Within r²SCAN, an O atom (bonded to 3 In and 1 Ga; 2.93 Å from the defect) at interstitial H (charge +1; as a hydroxyl; nearest metals Ga at 2.3 Å, Ga at 2.3 Å, Zn at 2.5 Å, In at 2.9 Å and In at 3.0 Å) in reduced-density amorphous InGaZnO4 (ρ = 5.53 g cm⁻³) (remark: not checked against measurements; a learned potential made the glass; includes a lasting rearrangement of the glass; without the cell's charged background, about 0.2 eV higher per unit of positive charge; with the core hole its sign may differ) is found to have an initial-state O 1s core-level binding energy shift relative to the O average in the defect-free film of 0.18 eV and a change in the atom's initial-state O 1s binding energy on introducing the defect of 0.20 eV. An O atom (bonded to 2 In and 2 Zn; 3.05 Å from the defect) (the higher in shift of 2 such) at an O vacancy holding one H (charge +1; as H on metal; the missing O was bonded to 1 In and 3 Zn; nearest metals Zn at 2.0 Å, Zn at 2.0 Å, In at 2.4 Å, Zn at 2.4 Å and Zn at 3.2 Å) in a-InZnO (In:Zn = 1:3) was studied in r²SCAN (remark: not checked against measurements; a learned potential made the glass; without the cell's charged background, about 0.2 eV higher per unit of positive charge; with the core hole its sign may differ), where its initial-state O 1s core-level binding energy shift relative to the O average in the defect-free film equals -0.05 eV and its change in the atom's initial-state O 1s binding energy on introducing the defect equals -0.04 eV. An O atom (neighbours Ga at 1.84 Å (which has 4 O), In at 2.08 Å (6 O), In at 2.10 Å (5 O); 2.47 Å from the defect) at an O vacancy (charge 0; the missing O was bonded to 3 In and 1 Ga; nearest metals Ga at 1.7 Å, In at 2.0 Å, In at 2.5 Å, In at 2.7 Å and In at 3.2 Å) in amorphous In-Ga oxide (In:Ga = 1:1) was studied in r²SCAN (remark: not checked against measurements; a learned potential made the glass; it may ionize in a larger cell; with the core hole its sign may differ), where its initial-state O 1s core-level binding energy shift relative to the O average in the defect-free film equals 0.08 eV and its change in the atom's initial-state O 1s binding energy on introducing the defect equals 0.30 eV. Within r²SCAN, an O atom (bonded to 3 Ga; 2.85 Å from the defect) at an O vacancy holding one H (charge -1; as H on metal; the missing O was bonded to 3 Ga; nearest metals Ga at 1.4 Å, In at 2.1 Å, Zn at 2.4 Å, Ga at 3.3 Å and Ga at 3.4 Å) in amorphous InGaZnO_x (In/Ga/Zn molar ratio 1/3/2) (remark: not checked against measurements; a learned potential made the glass; metals trap two of the electrons, and in HSE06 such forms are almost never as stable as charge +1; without the cell's charged background, about 0.2 eV higher per unit of positive charge; with the core hole its sign may differ) is found to have an initial-state O 1s core-level binding energy shift relative to the O average in the defect-free film of 0.33 eV and a change in the atom's initial-state O 1s binding energy on introducing the defect of -0.23 eV. An O atom (neighbours Ga at 1.83 Å (which has 4 O), In at 2.12 Å (5 O), In at 2.14 Å (6 O); 3.62 Å from the defect) at an O vacancy (charge 0; the missing O was bonded to 2 In and 1 Ga; nearest metals Ga at 1.6 Å, In at 2.0 Å, In at 2.6 Å, In at 2.9 Å and In at 3.7 Å) in a-InGaO (In:Ga = 3:1) was studied in r²SCAN (remark: not checked against measurements; a learned potential made the glass; with the core hole its sign may differ), where its initial-state O 1s core-level binding energy shift relative to the O average in the defect-free film equals -0.12 eV and its change in the atom's initial-state O 1s binding energy on introducing the defect equals -0.54 eV. An O atom (bonded to 1 In, 2 Ga and 1 Zn; 2.94 Å from the defect) at an O vacancy holding one H (charge -1; as H on metal; the missing O was bonded to 2 In, 1 Ga and 1 Zn; nearest metals Ga at 1.9 Å, Zn at 1.9 Å, In at 2.1 Å, In at 2.3 Å and In at 3.7 Å) in amorphous InGaZnO_x (In/Ga/Zn molar ratio 3/1/2) was studied in r²SCAN (remark: not checked against measurements; a learned potential made the glass; metals trap two of the electrons, and in HSE06 such forms are almost never as stable as charge +1; without the cell's charged background, about 0.2 eV higher per unit of positive charge; with the core hole its sign may differ), where its initial-state O 1s core-level binding energy shift relative to the O average in the defect-free film equals 0.44 eV and its change in the atom's initial-state O 1s binding energy on introducing the defect equals -0.17 eV.